Simulation summary

Q: What does RPBE ΔSCF on r2SCAN+rVV10 geometries give for a Ni atom (bonded to 4 C, and to 3 Cu of the surface) of intact adsorbed Ni(CO)4 on bare Cu(111) (coverage 1.14 per nm²) (remark: its lab check passed, but had no case like this; its calibration, in a metal, may not carry over; less sure for a transition metal in a compound)?
A: The BE(Ni 2p3/2) relative to the Fermi edge with single-line experimental calibration is 854.25 eV.

Q: What does DFT-HSE06 give for the silver–vacancy complex (Ag_Zn–v_Zn) in zinc oxide (ZnO) (charge 0, spin 1/2, about Cs symmetry, nucleus: O with 4 Zn at 1.97 to 1.98 Å, 2.98 Å from the atom with the most spin, mean of 2 alike)?
A: The local p-channel spin population (PAW-sphere projection) is 0.027 electrons.

Q: What does r2SCAN+rVV10//rev-vdW-DF2 give for the reaction Al(EtCp)(CH3)2* → Al(EtCp)(CH3)* + CH3* on Al-terminated NiAl(100) (remark: the same calculation in rev-vdW-DF2 missed its lab check; an adsorbate's ring lies on the surface, and has nearly left its metal)?
A: The activation energy from the adsorbed reactant is 0.52 eV.

Q: What does binary-encounter-Bethe (BEB) theory on G0W0 levels//ωB97X-D3(BJ) give for gaseous TeH(NEtMe) (name: (ethylmethylamido)hydridotellurium) (remark: this method missed its lab check)?
A: The peak electron-impact total ionization cross section (TICS) is 17.4 Å².

Task: estimate the r2SCAN ΔSCF on r2SCAN+rVV10 geometries result for a surface Si atom (bonded to 4 Ti and 3 Si, and to N of the adsorbate; 0.1 Å below the adsorbate-free surface's top heavy atom) beside intact adsorbed NH on bare C54-TiSi2(001) (coverage 0.64 per nm²) (remark: its lab check passed, but had no case like this; the thin slab distorts; the surface is metastable, as it has a lower form).
Answer: BE(Si 2p3/2) relative to the Fermi edge with single-line experimental calibration 99.85 eV, EB(Si 2p3/2) − EB(substrate Si 2p3/2) 0.88 eV, initial-state contribution to the substrate-referenced silicon 2p3/2 binding-energy shift 0.83 eV and Si 2p3/2 core-level shift from the substrate line (final-state part only) 0.05 eV

Q: What does r2SCAN ΔSCF on r2SCAN+rVV10 geometries give for an O atom (in a molecule with no bond to the surface; bonded to H and S; donating an H bond to O) of intact adsorbed MeSO3H on amorphous HfO2 with 6.7 OH per nm² (coverage 0.84 per nm²) (remark: its lab check passed, but had no case like this; one small patch, and a learned potential made the glass; at best metastable, as a reacted form is lower)?
A: The BE(O 1s) relative to E_vac of the surface prior to adsorption (single-line experimental calibration) is 537.70 eV, the EB(O 1s) − EB(substrate O 1s) is 3.35 eV, the initial-state contribution to the substrate-referenced oxygen 1s binding-energy shift is 2.15 eV and the O 1s core-level shift from the substrate line (final-state part only) is 1.20 eV.

Task: estimate the harmonic transition-state theory on optB88-vdW//rev-vdW-DF2 result for CH2C(CH2)N* → CH2CN* + CH2* on the Ni/Si-terminated NiSi(111) surface with 2.6 preadsorbed Ni atoms/nm² (in-plane cell area 1.16 nm²) (remark: the same calculation in rev-vdW-DF2 missed its lab check on clean surfaces' barriers; the barrier may be too low, as DFT didn't follow the whole path).
Answer: lg(k_fwd/s⁻¹) at 200 °C -1.6, lg(k_fwd/s⁻¹) at 300 °C 1.1, lg(k_fwd/s⁻¹) at 400 °C 3.0 and log10 of the reverse reaction rate per site in s⁻¹ at unit coverages and 300 °C 2.5

Task: estimate the rev-vdW-DF2 result for the CH3N(CH3)CH2CH2NCH2* fragmentation step giving CH3N(CH3)CH2CH2N* + CH2* on a CoSi2(110) slab with an Co/Si mixed termination (remark: this method missed its lab check).
Answer: activation energy from the adsorbed reactant 0.78 eV and transition-state energy relative to the gas-phase reactant -1.83 eV

Q: What does harmonic transition-state theory on RPBE//rev-vdW-DF2 give for the surface reaction SiH4_ads → SiH3_ads + H_ads on Ru(0001) with 6.9 × 10¹⁴ cm⁻² of preadsorbed Cl (in-plane cell area 1.02 nm²) (remark: it may split as it lands)?
A: The lg(k_fwd/s⁻¹) at 200 °C is 9.9, the lg(k_fwd/s⁻¹) at 300 °C is 10.5 and the lg(k_fwd/s⁻¹) at 400 °C is 10.9.

Task: estimate the DFT-r2SCAN result for copper dialuminide (CuAl2) [I4/mcm] (C16, [001](110) shear, all other σij = 0) (remark: the structure may change to another form before the highest stress; past the first instability in r2SCAN).
Answer: min. phonon freq. (31.5% shear strain, small-supercell q-points, excl. Γ acoustic modes, imaginary if < 0) -2.68 THz

Task: estimate the optB88-vdW//rev-vdW-DF2 result for AlH2F adsorbed on the Al-terminated Ni2Al3(10-11) surface (remark: the same calculation in rev-vdW-DF2 missed its lab check).
Answer: adsorption energy ΔE_ads (exothermic negative) -2.33 eV and reaction energy of formation from solid aluminum, gaseous HF and gaseous H2 -3.00 eV

Task: estimate the BEEF-vdW on rev-vdW-DF2 geometries result for an ordered monolayer of the thiol C7H8S (R-SH → RS* + H*, R = benzyl, H* on a surface anion) on adsorbate-free GaN(10-10) (packing density 2.43 molecules/nm², 2 per supercell) (remark: not checked against measurements).
Answer: grafting energy per molecule from the vapour onto the ungrafted surface (favourable when negative) -2.77 eV

Task: estimate the LDA on r2SCAN+rVV10 geometries result for a wurtzite Al0.86B0.14N(0001) film sandwiched between two Rh(111) electrodes under short-circuit boundary conditions (single-domain ordered-alloy slab with 8 cation planes, minority cations forming zigzag chains, fcc rhodium strained to fit the slab, atomically abrupt interfaces) (remark: not checked against measurements).
Answer: internal electric field along the film normal (positive along the polarization) -4.8 MV/cm

Task: estimate the RPBE result for a single Nb adatom at a type-A step edge (square microfacet) of Ir(111).
Answer: relative energy of the lower-edge step site (terrace = 0) -1.288 eV

Task: estimate the RPBE//rev-vdW-DF2 result for SiH2I2(ad) → SiHI2(ad) + H(ad) on Co/Si-terminated CoSi(100) precovered with 20.5 × 10¹⁴ Co atoms/cm² (in-plane cell area 1.17 nm²) (remark: the saddle is mainly another motion than the bond's breaking; it binds differently on the clean surface; the clean surface's value is doubtful; further bonds break past the saddle).
Answer: transition-state destabilization relative to the clean surface, both energies referenced to the gas (positive = less stable) 0.68 eV

Task: estimate the RPBE//rev-vdW-DF2 result for SiH2Cl2* → SiHCl2* + H* on W-precovered, Si-terminated tetragonal WSi2(112) (18.5 W/nm²) (in-plane cell area 1.24 nm²) (remark: the layer is metastable; only an estimate, as no saddle converged; a reactant or product has no intact minimum; it binds differently on the clean surface; further bonds break past the saddle).
Answer: transition-state destabilization relative to the clean surface, both energies referenced to the gas (positive = less stable) -3.22 eV